DFT results

## NiAs-type CoS(10$\bar{1}$0) surface, slab thickness = 5.7 Å
HSE06 results
remark: doubtful: it includes the strain energy of another functional's geometry
surface energy: 0.71 J/m2

## Hf2NiC (space group Cmcm), (001) surface, 5.1 Å film
PBEsol results
density of states within about 0.2 eV of the Fermi level: 0.695 states/eV per atom

## Mo$_{2}$RuNi(100) surface (space group I4/mmm), slab thickness = 3.8 Å
LDA results
calculated band gap: 0.00 eV

## TiPt$_{2}$SSe$_{5}$ (space group P3m1), S-site I, site fraction 1/4
HSE06+D3(BJ) results
substitution energy: 0.84 eV

## Zn$_{5}$SeTe$_{4}$ (space group I$\bar{4}$)
MS1 results
remark: doubtful: it includes the strain energy of another functional's geometry
formation energy: -0.48 eV/atom

## Ti$_{4}$SnC$_{2}$Se(11$\bar{2}$0) surface (space group P$\bar{6}$m2), slab thickness = 6.4 Å
r²SCAN+rVV10 results
density of states within about 0.2 eV of the Fermi level: 0.630 states/eV per atom

## Cu$_{7}$Zn$_{2}$, (10$\bar{1}$0)-oriented film, around 12 angstroms thick, outermost copper swapped out for nickel
r²SCAN results
work function: 4.71 eV

## BeCd3Te2Se2 (space group Cmm2)
r²SCAN-L results
volume: 28.6 Å³/atom

## pyrite-type GeN2 (space group Pa-3), (110) surface, 8.3 Å film
WC results
remark: doubtful: it includes the strain energy of another functional's geometry
surface energy: 2.61 J/m2

## NaTlSbCl$_{6}$ (space group P312), neutral O at an interstitial site, 27-atom supercell
r²SCAN results
largest shift of a host atom: 1.617 Å

## YbAl2Ge2 (space group P-3m1), neutral Yb vacancy, 30-atom cell
r²SCAN results
mean outward shift of the defect site's first shell of neighbours: -0.042 Å
largest shift of a host atom: 0.051 Å

## Zr$_{6}$C$_{5}$O (space group C2/m)
PBEsol results
density of states within about 0.4 eV of the Fermi level: 0.224 states/eV per atom
shear modulus (Hill average): 173.3 GPa
Young's modulus (Hill average): 416.8 GPa
Poisson's ratio (Hill average): 0.202
longitudinal speed of sound in a polycrystal: 8.235 km/s
transverse speed of sound in a polycrystal: 5.031 km/s

## Y$_{3}$Ru$_{3}$Zn$_{8}$ (space group C2/m), Ru-site Au (8-fold site), site fraction 1/6
r²SCAN results
density of states within about 0.4 eV of the Fermi level: 0.608 states/eV per atom

## HfCuZn (space group P-62m), (10-10) surface, 17.5 Å film
r²SCAN+SOC results
work function: 3.97 eV

## Ba5CaMg4 (space group P4/mmm), (101) surface, 12.6 Å film
MACE-MPA-0 (machine-learned potential) results
surface energy: 0.40 J/m2

## MgCo (space group Fd$\bar{3}$m), Co-site Mn (site 1 of 2), site fraction 1/12
PBEsol results
remark: doubtful
lattice constant a: 11.19 Å
mean distance from the doped site to its 6 nearest neighbours: 2.370 Å
change in volume per atom: -0.510 %